formula & system & method & remark & Al-N bond length in the transition state (breaking bond) [Å] & rigid-slab imaginary frequency at the first-order saddle point, given as a positive number [cm-1] & q$_{ads}$(TS), net Bader charge [e] & zero-point vibrational energy correction to the forward reaction barrier [eV] \\
\hline
reaction Al(Me-amd)Cl* → AlCl* + Me-amd* on Al-terminated NiAl(100) & Me-amd: N,N'-dimethylacetamidinate & rev-vdW-DF2 & - & 2.51 & 97 & -1.32 & 0.01 \\
reaction AlH2(iPr-amd)* → AlH2* + iPr-amd* on Al/Cu-terminated η2-CuAl(001) (axes b < c < a) & iPr-amd: N,N'-diisopropylacetamidinate & rev-vdW-DF2 & the barrier may be too low, as DFT didn't follow the whole path & 3.07 & 6 & -0.84 & -0.04 \\
reaction Al(CH3CH(CH2)CH3)(Me-amd)* → Al(CH3CH(CH2)CH3)* + Me-amd* on Al/Cu-terminated θ-CuAl2(101) & Me-amd: N,N'-dimethylacetamidinate & rev-vdW-DF2 & DFT didn't follow the whole path & 2.97 & 75 & -0.37 & 0.00 \\